## amorphous Ta2O5 with 4.7 OH/nm², reaction C2H5O* → C2H4 + O* + H* at a full inhibitor layer of ethanol (bound by EtOH + OH* → C2H5O* + H2O; 4.7 per nm²), 1.27 nm² supercell
r2SCAN+rVV10 results
remark: one patch of a glass that a learned potential made; the slab has a lower form
H-O distance of the bond formed in the reaction, in the product geometry: 0.97 Å

## amorphous HfO2 with 6.7 OH/nm², reaction iPrOH → OiPr* + H* (by O-H scission; iPrOH = isopropanol), 1.19 nm² supercell
r2SCAN+rVV10 results
remark: one patch of a glass that a learned potential made
H-O distance of the bond formed in the reaction, in the product geometry: 0.97 Å
O-Hf distance of the bond formed in the reaction, in the product geometry: 2.00 Å

## amorphous Al2O3 with 7.2 OH per nm², reaction CF3C2H4SH → C3H4F3S* + H* (by S-H scission), 1.11 nm² cell
r2SCAN+rVV10 results
remark: one patch of a glass that a learned potential made; the slab has a lower form
H-O distance of the bond formed in the reaction, in the product geometry: 0.97 Å
S-Al distance of the bond formed in the reaction, in the product geometry: 2.22 Å

## α-cristobalite SiO2(101) with 4.9 single Si-OH groups per nm², reaction O-MoOCl3* + H2O → O-MoCl3(OH)2* (addition across a double bond; following O-H* + MoOCl4 → O-MoOCl3* + HCl; the grafted Mo is bonded to one O of the surface), 1.63 nm² surface cell
r2SCAN+rVV10 results
H–O distance for the bond formed in the reaction, in the product: 0.96 Å
Mo–O distance for the bond formed in the reaction, in the product: 1.87 Å

## amorphous TiO2 with 4.1 OH/nm², reaction O-H* + butanal → O-(butanal·H)*, 1.46 nm² supercell
r2SCAN+rVV10 results
remark: one patch of a glass that a learned potential made
H-O distance of the bond formed in the reaction, in the product geometry: 0.97 Å
C-O distance of the bond formed in the reaction, in the product geometry: 1.42 Å

## β-Si3N4(0001) with 6.0 OH/nm² and 6.0 NH/nm², reaction O-H* + butanal → O-(butanal·H)*, 1.50 nm² supercell
r2SCAN+rVV10 results
remark: the slab has a lower form
H-O distance of the bond formed in the reaction, in the product geometry: 0.97 Å
C-O distance of the bond formed in the reaction, in the product geometry: 1.43 Å

## amorphous WO3 with 4.1 OH/nm² (model of the native oxide on W), reaction Ru(cymene)(chd) → C16H21Ru* + H* (by C-H scission; Ru(cymene)(chd) = (1,3-cyclohexadiene)(p-cymene)ruthenium), 1.46 nm² supercell
r2SCAN+rVV10 results
remark: one patch of a glass that a learned potential made
H-O distance of the bond formed in the reaction, in the product geometry: 0.97 Å
C-W distance of the bond formed in the reaction, in the product geometry: 2.12 Å

## amorphous RuO2 film on Ru(0001) bearing 3.8 OH/nm² (model of the native oxide on Ru), reaction BuPO3H2 → O2P(OH)Bu* + H* (by O-H scission; BuPO3H2 = butylphosphonic acid), 1.57 nm² supercell
r2SCAN+rVV10 results
remark: one patch of a glass that a learned potential made
H-O distance of the bond formed in the reaction, in the product geometry: 1.01 Å

## (110)-oriented Mo with a (2×1) superstructure of O in threefold hollows (one O per two surface Mo atoms), reaction aniline → C6H6N* + H* (by C-H scission, with the H going to the surface's O), 1.12 nm² supercell
r2SCAN+rVV10 results
H-O distance of the bond formed in the reaction, in the product geometry: 0.97 Å